[LAK on r2SCAN geometries] amorphous In-Ga-Zn-O (In:Ga:Zn = 1:3:6), O atom (bonded to 1 Ga and 2 Zn; to 2 Ga and 1 Zn without the defect; 1.93 Å from the defect) at an O vacancy (charge +2; the missing O was bonded to 1 Ga and 3 Zn; nearest metals Zn at 2.2 Å, Ga at 2.3 Å, Zn at 2.5 Å, Zn at 2.6 Å and Ga at 3.1 Å) (remark: such values missed their lab check; a learned potential made the glass; includes a lasting rearrangement of the glass): ¹⁷O quadrupole coupling constant (C_Q) = -4.84 MHz
[binary-encounter-Bethe (BEB) theory on G0W0 levels//ωB97X-D3(BJ)] gaseous Ti(O)H, name: hydridooxotitanium (remark: not checked against measurements): maximum of the total ionization cross section σ_ion(E) for electron collisions = 6.70 Å², electron energy at which the ionization cross section peaks = 76 eV
[rev-vdW-DF2] surface reaction N2H4(ad) → NH2NH(ad) + H(ad) on ethylbenzene-modified Mo(321) (1.2 molecules nm⁻²), 1.67 nm² cell, PhEt: ethylbenzene (remark: not checked against measurements): reaction energy with each species adsorbed separately = -1.23 eV
[PBEsol on r2SCAN geometries] single interstitial Rh atom in a-Ta3N5, charge state -1, E_F at midgap, averaged over the lowest-energy site of each cell (remark: not checked against measurements; a learned potential made the glass; charge or spin leaves the guest in some cells): incorporation energy with respect to bulk Rh = 0.36 eV, dissolution energy with respect to a free Rh atom = -6.31 eV
[HSE06 on r2SCAN geometries] amorphous In-Ga-Zn-O (In:Ga:Zn = 5:1:3), Zn atom (bonded to 4 O and 1 H; to 4 O without the defect; 1.77 Å from the defect) at an O vacancy holding one H (charge -1; as H on metal; the missing O was bonded to 2 In and 2 Zn; nearest metals Zn at 1.7 Å, Zn at 2.0 Å, In at 2.3 Å, In at 2.4 Å and Ga at 3.5 Å) (remark: such values missed their lab check; a learned potential made the glass; it may ionize in a larger cell; metals trap two of the electrons, and in HSE06 such forms are almost never as stable as charge +1): C_Q (e²qQ/h) of ⁶⁷Zn = 21.4 MHz
[r2SCAN+rVV10 on r2SCAN geometries] tantalum monophosphide (I41md), (100) cleavage, NbAs-type structure, a cut that shares one atomic plane's atoms between the two sides, with P outermost on one side and Ta and P on the other (remark: not checked against measurements; r2SCAN probably overstates the clean faces' magnetism): rigid W_sep (both faces together, unrelaxed) = 6.92 J/m2, peak cohesive stress in unrelaxed cleavage, approximated by the stress at r2SCAN's peak-stress opening = 43.9 GPa
[HISS] single oxygen vacancy near the interface between (100)-oriented orthorhombic Hf0.5Zr0.5O2 and the amorphous SiO2 beneath it, distance from interface 1 into the amorphous SiO2: 1.9 Å (remark: one site in one model; the defect moves or rebonds away from this site; a nearby site is lower; a lower state of another sort isn't counted; the same calculation in HSE06 missed its lab check): ε(+2/0) − E_VBM (orthorhombic Hf0.5Zr0.5O2) = 3.02 eV
[HSE06 on r2SCAN geometries] amorphous InGaO_x (In/Ga = 1/2), Ga atom (bonded to 4 O; 3.88 Å from the defect) at an O vacancy (charge 0; the missing O was bonded to 3 Ga; nearest metals Ga at 1.6 Å, Ga at 2.0 Å, Ga at 2.1 Å, In at 3.3 Å and Ga at 3.4 Å) (remark: such values missed their lab check; a learned potential made the glass; includes a lasting rearrangement of the glass): ⁷¹Ga quadrupolar coupling constant C_Q = -18.6 MHz
[transition-state theory on HSE06//r2SCAN+rVV10 with r2SCAN+rVV10's prefactor] isolated Ga adatom on H-terminated Si(100)-(2×1) (one H per dimer atom) (remark: the same calculation in r2SCAN+rVV10 missed its lab check on barriers): adatom hop rate per path along the second-easiest diffusion direction at 25 °C = 1.8e+09 s⁻¹, adatom hop rate per path along the second-easiest diffusion direction at 100 °C = 6.9e+09 s⁻¹, adatom hop rate per path along the second-easiest diffusion direction at 250 °C = 3.2e+10 s⁻¹
[RPBE at r2SCAN's lattice] alpha-gallium mononitride, phosphorus–calcium complex (PN–CaGa), trigonal C_3v center, charge q = 0: interatomic distance d_P–Ga from the defect P, averaged over 3 adjacent Ga atoms = 2.207 angstrom
[PBEsol on r2SCAN geometries] Ti2AlC (P63/mmc), Bi on C's site (remark: not checked against measurements): defect formation energy of dissolved Bi, carbon chemical potential from diamond, Bi from its bulk = 8.07 eV
[r2SCAN+rVV10] single W adatom on the Al_0.75Zr_0.25 top layer of Al(111) (remark: not checked against measurements; the adatom is only metastable, as it can enter the surface; the search for paths was incomplete; the adatom is metastable, as it's lower once it enters or rearranges the surface; a saddle lies slightly off the traced path; functionals disagree on its spin; the added element's arrangement is assumed): surface exchange barrier = 0.082 eV